Crystal  System  Theory  Remark  Result
the reaction HI* → H* + I* on Co/Si-terminated CoSi2(110)  -  RPBE//rev-vdW-DF2  -  reaction barrier measured from the adsorbed reactant 0.14 eV; apparent activation energy relative to the gas-phase reactant 0.06 eV
N(CH3)3 release from AlH3(N(CH3)3)* on Rh(111) precovered with 9.9 F per nm², leaving AlH3* and N(CH3)3*  1.01 nm² surface supercell  RPBE//rev-vdW-DF2  an adsorbed state may be short-lived; it may split as it lands  reaction barrier measured from the adsorbed reactant 2.13 eV
reaction Ru(Me-amd)2(CO)2* → Ru(Me-amd)(CO)2* + Me-amd* on Ru(0001) precovered with 15.7 Zn per nm²  1.59 nm² cell, Me-amd: N,N'-dimethylacetamidinate  RPBE//rev-vdW-DF2  DFT didn't follow the whole path; the reactant is unbound in this method, so this means little  reaction barrier measured from the adsorbed reactant 1.48 eV
the reaction CH3NCH2* → CH3NCH* + H* on Al-terminated Ni2Al3(10-11)  -  RPBE//rev-vdW-DF2  -  reaction barrier measured from the adsorbed reactant 0.65 eV; apparent activation energy relative to the gas-phase reactant -1.12 eV
MoO2Br2* → MoO2Br* + Br* on Mo(110) already carrying 10.7 × 10¹⁴ NH/cm²  1.12 nm² surface supercell  optB88-vdW//rev-vdW-DF2  the same calculation in rev-vdW-DF2 missed its lab check on clean surfaces' barriers; the layer rearranges into a higher form than its reference, and a lower one may exist  reaction barrier measured from the adsorbed reactant 0.78 eV; apparent activation energy relative to the gas-phase reactant -2.28 eV; transition-state destabilisation relative to the clean surface, both energies referenced to the gas (positive = less stable) 2.84 eV
the reaction Hf(NH2)Cp2* → Hf(NH2)(Cp)* + (Cp)* on Hf/N-terminated HfN(100)  -  optB88-vdW//rev-vdW-DF2  the same calculation in rev-vdW-DF2 missed its lab check  reaction barrier measured from the adsorbed reactant 0.03 eV
the reaction Al(acac)I* → AlI* + acac* on Al/Cu-terminated θ-CuAl2(101)  acac: acetylacetonate  optB88-vdW//rev-vdW-DF2  the same calculation in rev-vdW-DF2 missed its lab check  reaction barrier measured from the adsorbed reactant 1.29 eV
the reaction NiCp(NO)* → Ni(NO)* + (Cp)* on Ni/Si-terminated NiSi(111) precovered with 1.9 (Cp) per nm²  1.54 nm² cell  RPBE//rev-vdW-DF2  the surface itself rearranges; only an estimate, as no saddle converged  reaction barrier measured from the adsorbed reactant 1.48 eV; apparent activation energy relative to the gas-phase reactant 0.47 eV